## amorphous Al0.6Ca0.4O0.79N0.34 on Si
dielectric-dependent PBE0 results
remark: a learned potential made the glass; this method failed its lab check
calculated forbidden gap width of the dielectric: 4.454 eV

## amorphous Be2In2O5/GaN insulator-semiconductor interface
dielectric-dependent PBE0 results
remark: a learned potential made the glass
calculated forbidden gap width of the dielectric: 3.913 eV

## amorphous Zn0.6Sc0.4O1.03N0.11/GaN insulator-semiconductor interface
dielectric-dependent PBE0 results
remark: a learned potential made the glass
calculated forbidden gap width of the dielectric: 3.680 eV

## amorphous Si0.5Y0.5O1.07N0.46 on GaN
dielectric-dependent PBE0 results
remark: a learned potential made the glass
calculated forbidden gap width of the dielectric: 5.302 eV

## amorphous La0.7Si0.3O1.65/GaN insulator-semiconductor interface
dielectric-dependent PBE0 results
remark: a learned potential made the glass
calculated forbidden gap width of the dielectric: 6.034 eV

## amorphous Ba0.8Y0.2O1.1 on GaN
dielectric-dependent PBE0 results
remark: a learned potential made the glass
calculated forbidden gap width of the dielectric: 4.097 eV

## amorphous YO0.91N0.39/1L MoS2 insulator-semiconductor interface
dielectric-dependent PBE0 results
remark: a learned potential made the glass; this method failed its lab check
calculated forbidden gap width of the dielectric: 3.440 eV

## amorphous Zr0.7Al0.3O1.35N0.34/GaN insulator-semiconductor interface
dielectric-dependent PBE0 results
remark: a learned potential made the glass
calculated forbidden gap width of the dielectric: 4.483 eV

## amorphous HfO2/InGaP2 insulator-semiconductor interface
dielectric-dependent PBE0 results
remark: a learned potential made the glass; this method failed its lab check
calculated forbidden gap width of the dielectric: 6.232 eV

## amorphous ZrO1.71N0.19/Si insulator-semiconductor interface
dielectric-dependent PBE0 results
remark: a learned potential made the glass; this method failed its lab check
calculated forbidden gap width of the dielectric: 4.737 eV

## amorphous B0.8Dy0.2O1.5/4H-SiC insulator-semiconductor interface
dielectric-dependent PBE0 results
remark: a learned potential made the glass; 4f levels left out
calculated forbidden gap width of the dielectric: 8.516 eV

## amorphous Ta0.7Sc0.3O2.2/4H-SiC insulator-semiconductor interface
dielectric-dependent PBE0 results
remark: a learned potential made the glass
calculated forbidden gap width of the dielectric: 5.830 eV